Within PBEsol ΔSCF on r2SCAN+rVV10 geometries, a P atom (bonded to 3 Cl, and to Ru of the surface) of intact adsorbed PCl3 on pristine Ru(0001) (adsorbate coverage of 0.99 per nm²) (remark: not checked against measurements; at best metastable, as a reacted form is lower) is found to have a core-level P 2p3/2 binding-energy shift (relative to P bonded to 3 Cl in gaseous PCl3, after adding the adsorbate-free surface's work function) of -3.25 eV.